Simulation summary

When the reaction Ru(dmpd)2 → Ru(dmpd)* + dmpd* (Ru(dmpd)2 = bis(2,4-dimethylpentadienyl)ruthenium) on clean (111) surface of platinum (1.07 nm² slab cell, gas phase at 10 Pa) is calculated with transition-state theory on rev-vdW-DF2//r2SCAN+rVV10 (remark: this method missed its lab check on sticking probabilities; a higher saddle may lie on the way; an unconfirmed saddle; crowded by its periodic images; its electronic state is in doubt; the adsorbed molecule has a nearly broken bond; with estimated vibrations), the log10 of the net rate per site in s⁻¹ at 150 °C, ignoring competing reactions is -4.2, the log10 of the net rate per site in s⁻¹ at 250 °C, ignoring competing reactions is -0.8, the log10 of the net rate per site in s⁻¹ at 350 °C, ignoring competing reactions is 1.6 and the log10 of the net rate per site in s⁻¹ at 450 °C, ignoring competing reactions is 2.9.
When the reaction CoCp(CO)2 → Co(C5H5)(CO)* + CO (CoCp(CO)2 = dicarbonyl(cyclopentadienyl)cobalt) at a full inhibitor layer of (dimethylamino)trimethylsilane (bound by SiMe3(NMe2) + H* → SiC3H9* + C2H7N; 2.8 per nm²), less one molecule per cell, on a-SiO2 slab with 4.1 surface OH per nm² (1.45 nm² slab cell, gas phase at 10 Pa) is calculated with transition-state theory on HSE06-D3(BJ)//r2SCAN+rVV10 (remark: not checked against measurements; its electronic state is in doubt; no saddle was found; one patch of a glass that a learned potential made; the products lie above the transition state; the slab has a lower form; with estimated vibrations), the log10 of the net rate per site in s⁻¹ at 150 °C, ignoring competing reactions is -14.7, the log10 of the net rate per site in s⁻¹ at 250 °C, ignoring competing reactions is -11.9 and the log10 of the net rate per site in s⁻¹ at 350 °C, ignoring competing reactions is -9.9.
When the reaction Ru(EtCp)2 → C14H17Ru* + H* (by C-H scission; Ru(EtCp)2 = bis(ethylcyclopentadienyl)ruthenium) at a full inhibitor layer of p-toluidine (bound by toluidine → C7H8N* + ½ H2; 4.0 per nm²) on clean (111) surface of copper (1.48 nm² slab cell, gas phase at 10 Pa) is calculated with transition-state theory on optB88-vdW//r2SCAN+rVV10 (remark: not checked against measurements; assumes that the H is carried off; with estimated vibrations), the log10 of the net rate per site in s⁻¹ at 150 °C, ignoring competing reactions is -21.0, the log10 of the net rate per site in s⁻¹ at 250 °C, ignoring competing reactions is -17.1 and the log10 of the net rate per site in s⁻¹ at 350 °C, ignoring competing reactions is -14.4.
When the reaction O-H* + Ta(NMe2)5 → O-Ta(NMe2)4* + HNMe2 (Ta(NMe2)5 = pentakis(dimethylamido)tantalum) on non-crystalline RuO2 skin on Ru(0001) carrying 3.8 OH groups per nm² (native oxide of ruthenium, modelled) (1.57 nm² slab cell, gas phase at 10 Pa) is calculated with transition-state theory on r2SCAN+rVV10 (remark: this method missed its lab check on sticking probabilities; a structure isn't fully relaxed; its electronic state is in doubt; one patch of a glass that a learned potential made), the log10 of the net rate per site in s⁻¹ at 150 °C, ignoring competing reactions is 4.1, the log10 of the net rate per site in s⁻¹ at 250 °C, ignoring competing reactions is 4.1, the log10 of the net rate per site in s⁻¹ at 350 °C, ignoring competing reactions is 4.0 and the log10 of the net rate per site in s⁻¹ at 450 °C, ignoring competing reactions is 4.0.